| compound | space group | system | functional | remark | result |
|---|---|---|---|---|---|
| K3Pb2PaS6 | C2/m | - | r2SCAN+rVV10 | - | mean on-site interatomic force constant (IFC) for K 38 N/m; mean on-site interatomic force constant (IFC) for Pb 60 N/m; mean on-site interatomic force constant (IFC) for Pa 250 N/m; mean on-site interatomic force constant (IFC) for S 81 N/m |
| La2Ag2O2TeSe | No. 99 | - | r²SCAN | - | root-mean-square displacement of Ag along one axis at 298 K 0.141 angstrom; root-mean-square displacement of La along one axis at 298 K 0.080 angstrom; root-mean-square displacement of O along one axis at 298 K 0.089 angstrom; root-mean-square displacement of Te along one axis at 298 K 0.098 angstrom; root-mean-square displacement of Se along one axis at 298 K 0.101 angstrom |
| B2 TiRu | - | electrons | r2SCAN + SOC | The undoped crystal's own electrons and holes change the coefficient by 10 μV/K or more up to 10²¹ per cm³ at 300 K, up to 10²¹ at 600 K and up to 10²¹ at 900 K, and the second set's often at heavier doping and lower temperature too. Those values, of which some even have their sign reversed, hang on the overlap, and on giving electrons and holes the same relaxation time. HSE06 gives these bands no gap | thermopower at room temperature for a doping level of 1e+18 cm⁻³ 3 uV/K; thermopower at room temperature for a doping level of 1e+19 cm⁻³ 3 uV/K; thermopower at room temperature for a doping level of 1e+20 cm⁻³ 3 uV/K; thermopower at room temperature for a doping level of 1e+21 cm⁻³ 3 uV/K |
| indium niobate (InNbO4) | No. 12 | - | r²SCAN | - | E above hull 45 meV per atom; atomization energy per atom 5.83 eV atom⁻¹; crystallographic density Dx 5.26 g/cm3 |
| CaMnSbO6 | No. 163 | at 600 K | r2SCAN+U | - | median group velocity of heat-carrying phonons along the direction of highest thermal conductivity 2.5 km/s; median τ of heat-carrying phonons along the κ_max direction 3.3 ps |
| TeSe5 | C2 | at 300 K | r2SCAN+rVV10 | - | 50% quantile of the κL-weighted phonon frequency distribution 33 cm^-1; 90% quantile of the κL-weighted phonon frequency distribution 82 cm^-1 |
| Bi2MgS4 | No. 12 | at 300 K | r²SCAN | - | cubic force at classical thermal amplitudes (% of harmonic) 18; four-phonon percentage of the total scattering rate of heat-carrying phonons 10; percentage of lattice thermal conductivity from wave-like tunnelling 14 |
| LaPdF6 | P-1 | - | HSE | - | high-frequency dielectric constant 2.92; refractive index 1.71; optical birefringence 0.170; reflectance R (hν < Eg) 0.068; electronic polarisability 10.1 Å³ per formula unit |